Computed values

formula, space group, system, method, remark, substitution energy [eV]
Fe6PtPd, P4/mmm, "Ni substituting for Pt, 1 in 4", GGA-PBE, -, 0.58
nickel ditelluride (NiTe2), #12, "Cr atom occupying a Ni lattice site (CrNi), -0.75% biaxial strain in the (10-10) plane, 1/8 doping", MACE-MPA-0 (machine-learned potential), doubtful: it includes the strain energy of another functional's geometry, 0.65
KAuC2N2, #148, "Na atom occupying a K lattice site (NaK) (site 1 of 2), substituted fraction x = 1/6", GGA-PBE, -, 0.37
WMoS2Te2, #156, "Fe atom occupying a W lattice site (FeW), substituted fraction x = 1/4", GGA-PBE, doubtful: it includes the strain energy of another functional's geometry, 1.46
InAlAsSb, R3m, "Sn substituting for In, 1 in 7", GGA-PBE, -, 0.85
4H-elemental silver, -, "substitutional Cd (CdAg) (site 2 of 2), substituted fraction x = 1/36", GGA-PBEsol, doubtful: it includes the strain energy of another functional's geometry, -0.32
AlB4N4P, #160, "Si atom occupying a B lattice site (SiB) (site 4 of 4), substituted fraction x = 1/16", PET-OMAD-S (machine-learned potential), -, 3.37
SnGe2SeTe2, #156, "Sb atom occupying a Te lattice site (SbTe) (3-fold site), substituted fraction x = 1/8", revTPSS, doubtful: it includes the strain energy of another functional's geometry, 0.63
bismuth oxysulfide (Bi2O2S), #139, "N atom occupying an O lattice site (NO), substituted fraction x = 1/10", SCAN, doubtful: it includes the strain energy of another functional's geometry, 4.21
WHfSTe3, #156, "In atom occupying a Hf lattice site (InHf), substituted fraction x = 1/4", optB88-vdW, -, 3.02
ScCuSi, #157, "Ti atom occupying a Sc lattice site (TiSc), substituted fraction x = 1/9", SevenNet-l3i5 (machine-learned potential), -, 0.36
Ta3NbS8, -, "Cl atom occupying a S lattice site (ClS) (next to 1 Nb and 2 Ta) in a sheet, substituted fraction x = 1/24", r²SCAN, -, -0.74
InGaAsBi, #160, "Pb atom occupying an In lattice site (PbIn), substituted fraction x = 1/7", GGA-PBEsol, -, 0.87
InAlS3, R3c, "Cd substituting for In, 1 in 6", MACE-MPA-0 (machine-learned potential), -, 0.56
CaZn2Sb2, #164, "Al atom occupying a Zn lattice site (AlZn), substituted fraction x = 1/12", r²SCAN, -, 0.59
WSeTe, P3m1, "Nb substituting for W (site 1 of 4), 1 in 12", optB88-vdW, -, -1.39
Ga3Al3As5Sb, #156, "Sn atom occupying an Al lattice site (SnAl) (site 2 of 3), substituted fraction x = 1/12", GGA-PBE, doubtful, 1.24
HfTaNb2C4, P4/mmm, "Ti substituting for Ta, 1 in 4", GGA-PBEsol, -, -0.56
SnSi2CGe2, #1, "N atom occupying a C lattice site (NC) (3-fold site), substituted fraction x = 1/6", r²SCAN, -, -1.14
Zn2SiO4, I-42d, "Ga substituting for Zn, 1 in 8", PBE+D3, doubtful: it includes the strain energy of another functional's geometry, 1.03
In5P2As3, Cm, "Pb substituting for In (next to 3 As and 1 P), 1 in 15", GGA-PBE, -, 1.15
Ge3SiO8, #47, "Sb atom occupying a Ge lattice site (SbGe) (site 3 of 3), substituted fraction x = 1/12", vdW-DF2, doubtful: it includes the strain energy of another functional's geometry, 2.60
wurtzite AlAs, P63mc, "Zn substituting for Al, 1 in 18", r²SCAN, doubtful, 1.39
TiSnO4, #65, "Zr atom occupying a Ti lattice site (ZrTi), substituted fraction x = 1/4", DFT-LDA, -, -0.91